Calculated properties

rhombohedral As1 Ga1 In1 Sb1 (R3m), Sb-site Sn (SnSb), 1 of 7 replaced
functional: r²SCAN
density of states within about 0.4 eV of the Fermi level: 0.137 states/eV per atom

trigonal Hf1 S2 Sn1 Te2 (P3m1), Sn-site Bi (BiSn), -0.5% (0001) epitaxial strain, dopant fraction 1/4
functional: r2SCAN+rVV10
remark: doubtful: it includes the strain energy of another functional's geometry
substitution energy: 0.51 eV

tetragonal Cd1 Mg4 O5 (I4/m), Cd-site Cu (CuCd), 1 of 4 replaced
functional: HSE06
theoretical gap between filled and empty levels: 3.006 eV
net spin moment of the cell: 1 μB
largest spin moment on one atom: 0.739 μB

orthorhombic Hf1 Mo1 O5 (Pmc21)
functional: PBE+U
electron effective mass: 2.06 m_e

β-PbO, Pb-site Ag (AgPb), 1 of 16 replaced
functional: r2SCAN+rVV10
net spin moment of the cell: 1 μB
largest spin moment on one atom: 0.340 μB

hexagonal C2 Ge1 Ti3 (P63/mmc)
functional: r²SCAN
density of states within about 0.4 eV of the Fermi level: 0.298 states/eV per atom

monoclinic Cd2 Se3 Te2 Zn3 (Cm), Se-site S (SSe) (next to 4 Zn), 1 of 9 replaced
functional: HSE06
theoretical widest gap near the Fermi level: 0.886 eV
theoretical gap between filled and empty levels: 0.886 eV

Ge5Si (P3m1), Ga substituting for Si, 1 in 4
functional: PET-OMat-S (machine-learned potential)
substitution energy: 0.08 eV

tetragonal Co2 Fe3 Ni1(110) surface (P4/mmm), film 8.1 angstroms in thickness
functional: PBE
remark: doubtful
spin polarisation near the Fermi level: -63.21 %

orthorhombic C4 Hf7 N4 Ti1 (Pmm2), Hf-site W (WHf) (site 5 of 5), 1 of 14 replaced
functional: WC
density of states within about 0.4 eV of the Fermi level: 0.248 states/eV per atom

tetragonal K2 Nb1 O6 Ta1 (P4/mmm), Nb-site Ru (RuNb), 1 of 4 replaced
functional: PBE
net spin moment of the cell: 3 μB

trigonal Mg1 Se2 Zn1 (P3m1)
functional: PBEsol
elastic constant C13: 37.27 GPa
elastic constant C33: 97.97 GPa
elastic constant C44: 15.42 GPa
Poisson's ratio (Hill average): 0.345
longitudinal speed of sound in a polycrystal: 4.372 km/s
transverse speed of sound in a polycrystal: 2.129 km/s